Simulation summary

Ag$_{3}$IBr$_{2}$ in P-3m1
functional: r²SCAN
electron effective mass: 0.21 m_e

ordered W$_{0.5}$Mo$_{0.5}$O$_{3}$ in P2$_{1}$/m, +0.75% biaxial strain in the (001) plane
functional: LDA
electron effective mass: 0.54 m_e

Cd3BeS3Se in P3m1
functional: GGA-PBEsol
remark: doubtful
electron effective mass: 0.14 m_e

ordered In$_{0.5}$Ga$_{0.25}$Al$_{0.25}$P in Cm, on the lattice of In2GaAlAs4
functional: r²SCAN
electron effective mass: 0.09 m_e

KScF$_{4}$ (potassium scandium tetrafluoride) in I-4m2
functional: GGA-PBE
electron effective mass: 2.39 m_e

ordered AlAs$_{0.5}$Sb$_{0.5}$ in F-43m
functional: LDA
electron effective mass: 0.08 m_e

ordered BaZr$_{0.5}$Ti$_{0.5}$O$_{3}$ in P4/mmm
functional: r²SCAN
electron effective mass: 0.67 m_e

WSeS (tungsten sulfide selenide) in P-3m1, -1.2% uniaxial strain along [1-100]
functional: vdW-DF-C09
electron effective mass: 0.47 m_e

ZrSiO4 in P21/m
functional: GGA-PBEsol
remark: doubtful
electron effective mass: 1.12 m_e

ordered Mg$_{0.5}$Cd$_{0.5}$S$_{0.5}$Se$_{0.5}$ in P3m1, +2.4% uniaxial strain along [11-20]
functional: GLLB-SC
electron effective mass: 0.21 m_e

Pb$_{2}$HfSnO$_{6}$ in Pmm2, -0.8% uniaxial strain along [100]
functional: GGA-PBEsol
electron effective mass: 0.33 m_e

ordered In$_{0.25}$Ga$_{0.75}$Se$_{0.75}$S$_{0.25}$ in P3m1, +2% biaxial strain in the (0001) plane, other dimensions held
functional: LDA
electron effective mass: 0.11 m_e